Nb5CN4 in R-3m, at 6 GPa
functional: AM05
density of states within about 0.2 eV of the Fermi level: 0.414 states/eV per atom

SnPbP2 in P-6m2, #187
functional: WC
remark: doubtful
density of states within about 0.2 eV of the Fermi level: 0.198 states/eV per atom

CoIrMn2 in C2/m, #12, at 7.5 GPa
functional: r2SCAN
remark: not the ground state
density of states within about 0.2 eV of the Fermi level: 1.134 states/eV per atom
mean Fermi velocity: 3.005 10⁵ m/s
spin polarisation near the Fermi level: 8.28 %
largest spin moment on one atom: 1.823 μB

FeMnBi2O6 in R3, #146, biaxially strained by -1.5% in the (0001) plane
functional: LDA
density of states within about 0.2 eV of the Fermi level: 0.373 states/eV per atom
spin polarisation near the Fermi level: -99.06 %
largest spin moment on one atom: 3.467 μB

RuTiSr2O6 in P4/mmm, #123, biaxially strained by -1.5% in the (001) plane
functional: optB88-vdW
density of states within about 0.2 eV of the Fermi level: 0.419 states/eV per atom
energy relative to the unstrained cell: 6.718 meV/atom
mean in-plane stress, positive in tension: -5.648 GPa

ordered NiGa0.5Al1.5 in Pmmm, #47, at 3 GPa
functional: revPBE
density of states within about 0.2 eV of the Fermi level: 0.503 states/eV per atom

AlAuK2I6 in P4/mmm, #123
functional: PBE+D3(BJ)
density of states within about 0.2 eV of the Fermi level: 0.098 states/eV per atom

B2 PdHf
functional: optB88-vdW
density of states within about 0.2 eV of the Fermi level: 0.949 states/eV per atom
mean Fermi velocity: 5.347 10⁵ m/s

Co2ScSi2 in I4/mmm, #139
functional: PBE
density of states within about 0.2 eV of the Fermi level: 0.493 states/eV per atom

CaMn2SbBi in P3m1, #156, uniaxially strained by -0.8% along [11-20]
functional: LDA
remark: doubtful
density of states within about 0.2 eV of the Fermi level: 0.515 states/eV per atom

TaSe2 in P63/mmc
functional: LDA
density of states within about 0.2 eV of the Fermi level: 0.833 states/eV per atom

Ge3C in R3m
functional: WC
density of states within about 0.2 eV of the Fermi level: 0.153 states/eV per atom
mean Fermi velocity: 4.346 10⁵ m/s

MoTi3CN3 in Amm2, #38, biaxially strained by -2% in the (001) plane
functional: PBEsol
density of states within about 0.2 eV of the Fermi level: 0.323 states/eV per atom
energy relative to the unstrained cell: 18.87 meV/atom
mean in-plane stress, positive in tension: -16.11 GPa

Pd in Cmcm, #63
functional: vdW-DF2
density of states within about 0.2 eV of the Fermi level: 1.869 states/eV per atom
mean Fermi velocity: 2.777 10⁵ m/s
energy relative to the I4/mmm structure: 88.66 meV/atom

Co2TaTi in P4/mmm, #123
functional: WC
density of states within about 0.2 eV of the Fermi level: 0.858 states/eV per atom
mean Fermi velocity: 2.732 10⁵ m/s

RuSi2 in Fm-3m, on the lattice of NiSi2
functional: PBEsol
density of states within about 0.2 eV of the Fermi level: 0.618 states/eV per atom
mean Fermi velocity: 6.284 10⁵ m/s
elastic constant C11: 292.6 GPa
elastic constant C12: 324.9 GPa
elastic constant C44: -31.21 GPa